[DFT-PBEsol] hexagonal BaHOBr in P63mc: computed lowest direct bandgap = 4.503 eV